Within r²SCAN+rVV10, rhombohedral Cl6LuNa3 [#148] is found to have a Lu–Cl nearest-neighbor distance of 2.58 angstrom and a Na–Cl nearest-neighbor distance of 2.72 angstrom. Within r2SCAN, orthorhombic CrNi6V [#25] is found to have a Ni–Ni nearest-neighbor distance of 2.46 angstrom, a Cr–Ni nearest-neighbor distance of 2.47 angstrom and a V–Ni nearest-neighbor distance of 2.47 angstrom. monoclinic C2H7NS [#9] was studied in r²SCAN+rVV10, where its H–N nearest-neighbor distance equals 1.05 angstrom, its C–H nearest-neighbor distance equals 1.09 angstrom and its C–S nearest-neighbor distance equals 1.82 angstrom. tetragonal AgAl3Y [#119] was studied in r2SCAN, where its Al–Al nearest-neighbor distance equals 2.49 angstrom, its Ag–Al nearest-neighbor distance equals 2.61 angstrom and its Y–Al nearest-neighbor distance equals 3.20 angstrom.